monoclinic ZrO2 [P2_1/c], Ga-Ta pair (Ga_Zr–Ta_Zr), charge -1, spin 1/2, about C1 symmetry, nucleus: O with 1 Ta at 2.02 Å and 2 Zr at 2.11 to 2.15 Å, 2.02 Å from the atom with the most spin | r²SCAN on HSE06 geometries (remark: in a test radical the isotropic part was over 25% off the all-electron value) | ¹⁷O isotropic hyperfine coupling constant: 0.23 MHz | A_dip(¹⁷O) (A∥ = A_iso + 2A_dip): -2.34 MHz
cubic ZnTe, F atom occupying a Te lattice site (F_Te), charge +1, F relaxed off the site | PBEsol | on-site IFC of F (softest axis): 1.2 eV/Å² | intermediate principal value of the onsite force-constant tensor Φii of the fluorine atom: 2.7 eV/Å² | on-site spring constant k_max of fluorine in the direction of greatest stiffness: 7.6 eV/Å²
monoclinic HfO2, Al-Nb pair (Al_Hf–Nb_Hf), charge +1, spin 1/2, about C1 symmetry, nucleus: O with 1 Al at 2.07 Å and 2 Hf at 2.28 to 2.32 Å, with the most spin | PBEsol on HSE06 geometries (remark: a lower, rearranged state exists) | ¹⁷O isotropic hyperfine coupling constant: -23.6 MHz | A_dip(¹⁷O) (A∥ = A_iso + 2A_dip): -86.3 MHz | ¹⁷O CQ: -8.41 MHz | Voronoi spin population of the atom: 0.595 electrons
tetragonal HfO2:Ca,Nb (P42/nmc, 6.25% Ca and 12.5% Nb relative to all cations), stress-free, one quasi-random Hf26Nb4Ca2O64 cell | PBEsol (remark: the same calculation in r2SCAN+rVV10 missed its lab check; the tetragonal cell is distorted, and is tetragonal only on average) | total energy difference with respect to the polar Pca2_1 polymorph: 38.9 meV per formula unit
reconstructed variant of F-bearing amorphous Al2O3, recoil ejection of O from the surface, kick along the outward normal to the O atom, which has 3 O-Al bonds to the surface and lies 1.41 Å below the highest atom, 1.11 nm² cell at 0 K, one trajectory after a recoil of 12.66 eV | r²SCAN molecular dynamics (remark: a learned potential made the glass) | perpendicular kinetic energy E⊥ of O at 4.42 fs: 11.53 eV | perpendicular kinetic energy E⊥ of O at 9.28 fs: 8.29 eV | perpendicular kinetic energy E⊥ of O at 14.21 fs: 5.04 eV | perpendicular kinetic energy E⊥ of O at 22.33 fs: 2.52 eV | perpendicular kinetic energy E⊥ of O at 32.73 fs: 1.74 eV | perpendicular kinetic energy E⊥ of O at 44.97 fs: 1.25 eV
shorted FeCAP made of (111)-oriented Pca21 ZrO2 and Ru(0001) electrodes, 6 cation planes thick, hcp Ru strained to fit the film, abrupt single-domain model, polarization counted from cubic fluorite, with 1/2 N added for each outermost cation at its top interface | TASK on r²SCAN+rVV10 geometries (remark: not checked against measurements; such voltages were far off in lab checks, mostly with the wrong sign) | built-in bias from the top-minus-bottom electron barrier difference at zero electric displacement: 0.20 V
bixbyite In2O3 [Ia-3], Ba on In's site, S6-symmetric In site, charge -1 | PBEsol (partly with r²SCAN force constants) + T-matrix (remark: not checked against measurements; the defect's scattering is probably a little low; a charged defect's resonance can depend on the cell's size; rough, as an atom is too loosely held to be harmonic) | lowest resonant phonon-scattering frequency, sharp or broad, from the scattering phase shifts: 1.2 THz
reaction Si2H6* → 2 SiH3* on Ru/Si-terminated CsCl-type RuSi(110) precovered with 14.4 Si per nm², 0.97 nm² cell | RPBE//rev-vdW-DF2 (remark: not checked against measurements; the surface itself rearranges) | reaction energy for separately adsorbed reactants and products: -0.74 eV